According to r²SCAN-D4/SMD//B3LYP-D4 with no outer waters, the aqueous conversion of [La(HPO4)(H2O)8]⁺ (capped square antiprismatic, singlet, ligand bound by 1 phosphoryl O, protonated at phosphoryl O) to [La(HPO4)(H2O)7]⁺ (tricapped trigonal prismatic, singlet, ligand bound by 2 phosphoryl O, protonated at phosphoryl O) (balanced by liquid water; ligand, in any protonation state: phosphate) (remark: not checked against measurements) has a standard Gibbs free energy change at 25 °C of 0.3 kJ/mol.
At the PBE0-D3(BJ)/SMD//B3LYP-D4 with no outer waters level, the aqueous conversion of [Cu(HO2)2(H2O)3] (square pyramidal, doublet, ligand bound by 2 O, protonated at O ×2) to [Cu(HO2)2(H2O)4] (octahedral, doublet, ligand bound by 2 O, protonated at O ×2) (balanced by liquid water; ligand, in any protonation state: peroxide) (remark: not checked against measurements) shows a standard Gibbs free energy change at 25 °C of 14.0 kJ/mol.
At the ωB97M-V/SMD//B3LYP-D4 with 12 explicit outer waters and a learned potential's vibrations level, the aqueous conversion of [Cd(HPO4)(H2O)5] (octahedral, singlet, ligand bound by 1 phosphoryl O, protonated at phosphoryl O) to [Cd(HPO4)(H2O)4] (square pyramidal, singlet, ligand bound by 1 phosphoryl O, protonated at phosphoryl O) (balanced by liquid water; ligand, in any protonation state: phosphate) (remark: not checked against measurements; unsure by about 10 kJ/mol) shows a standard Gibbs free energy change at 25 °C of 19.0 kJ/mol.
At the PBE0-D3(BJ)/SMD//B3LYP-D4 with no outer waters level, the aqueous conversion of [SiO(C2H5O2)(OH)2]⁻ (tetrahedral, singlet, ligand bound by 1 alcohol O, protonated at alcohol O) to [Si(C2H5O2)(OH)4]⁻ (trigonal bipyramidal, singlet, ligand bound by 1 alcohol O, protonated at alcohol O) (balanced by liquid water; ligand, in any protonation state: ethylene glycol) (remark: not checked against measurements) shows a standard Gibbs free energy change at 25 °C of 25.9 kJ/mol.
According to PBE0-D3(BJ)/SMD//B3LYP-D4 with no outer waters, the aqueous conversion of [Mg(SO4)(H2O)5] (octahedral, singlet, ligand bound by 1 sulfuryl O) to [Mg(SO4)(H2O)4] (octahedral, singlet, ligand bound by 2 sulfuryl O) (balanced by liquid water; ligand, in any protonation state: sulfate) (remark: not checked against measurements) has a standard Gibbs free energy change at 25 °C of 11.3 kJ/mol.
According to LC-ωPBE-D3(BJ)/SMD//B3LYP-D4 with no outer waters, the aqueous conversion of [In(C2H3O2)(H2O)5]²⁺ (octahedral, singlet, ligand bound by 1 carboxyl O) to [In(C2H3O2)(H2O)5]²⁺ (pentagonal bipyramidal, singlet, ligand bound by 2 carboxyl O) (ligand, in any protonation state: acetate) (remark: not checked against measurements) has a standard Gibbs free energy change at 25 °C of 5.4 kJ/mol.
At the r²SCAN-D4/SMD//B3LYP-D4 with no outer waters level, the aqueous conversion of [Zr(C2H5O2)(OH)3(H2O)] (distorted octahedral, singlet, ligand bound by 1 alcohol O and 1 alcohol OH, protonated at coordinated alcohol O) to [Zr(C2H5O2)(OH)3(H2O)2] (octahedral, singlet, ligand bound by 1 alcohol O, protonated at alcohol O) (balanced by liquid water; ligand, in any protonation state: ethylene glycol) (remark: not checked against measurements) shows a standard Gibbs free energy change at 25 °C of 10.7 kJ/mol.
According to r²SCAN-D4/SMD//B3LYP-D4 with no outer waters, the aqueous conversion of [Sr(NH3)(OH)(H2O)5]⁺ (pentagonal bipyramidal, singlet) to [Sr(NH3)(OH)(H2O)6]⁺ (dodecahedral, singlet) (H₂O(l) used to balance the equation) (remark: not checked against measurements) has a standard Gibbs free energy change at 25 °C of -5.4 kJ/mol.
At the PBE0-D3(BJ)/SMD//B3LYP-D4 with no outer waters level, the aqueous conversion of [ZrF(OH)4(H2O)]⁻ (distorted octahedral, singlet) to [ZrF(OH)4]⁻ (trigonal bipyramidal, singlet) (H₂O(l) used to balance the equation) (remark: not checked against measurements) shows a standard Gibbs free energy change at 25 °C of 1.8 kJ/mol.
At the PBE0-D3(BJ)/SMD//B3LYP-D4 with no outer waters level, the aqueous conversion of [NbOCl2(OH)2(H2O)]⁻ (distorted octahedral, singlet) to [NbOCl2(OH)2]⁻ (square pyramidal, singlet) (H₂O(l) used to balance the equation) (remark: not checked against measurements) shows a standard Gibbs free energy change at 25 °C of 2.2 kJ/mol.
According to LC-ωPBE-D3(BJ)/SMD//B3LYP-D4 with no outer waters, the aqueous conversion of [MoO3Cl2(H2O)]²⁻ (distorted octahedral, singlet) to [MoO2Cl2(OH)2]²⁻ (octahedral, singlet) (balanced by liquid water) (remark: not checked against measurements) has a standard Gibbs free energy change at 25 °C of -3.7 kJ/mol.
According to LC-ωPBE-D3(BJ)/SMD//B3LYP-D4 with no outer waters, the aqueous conversion of [Fe(C4H3O6)(H2O)3] (octahedral, sextet, ligand bound by 1 alcohol O and 2 carboxyl O, protonated at alcohol O) to [Fe(C4H3O6)(H2O)4] (octahedral, sextet, ligand bound by 1 alcohol O and 1 carboxyl O, protonated at alcohol O) (balanced by liquid water; ligand, in any protonation state: L-tartrate) (remark: not checked against measurements) has a standard Gibbs free energy change at 25 °C of 20.3 kJ/mol.